Compound, Symmetry, Functional, Minimum optical phonon frequency ω_min at the Γ point (imaginary modes negative) [cm-1]
ZnHgSSe, R3m, PET-OMAD-S (machine-learned potential), 18.90
BiSbOTe2, Cmc2_1, MACE-MPA-0+D3(BJ) (machine-learned potential), -67.83
SnIrCuSe4, Imma, MACE-MPA-0 (machine-learned potential), 48.08
Zn2Cu2SSe3, Cmmm, PET-MAD-S 1.6 (machine-learned potential), -146.8
Nb3VSe8, P-6m2, rVV10, 16.76
Pt3Ag5, R-3m, EAM (force field), 67.75
TiNbN, P4/nmm, HSE06, 129.7
NiIr, I4_1/amd, SevenNet-0 (machine-learned potential), 157.2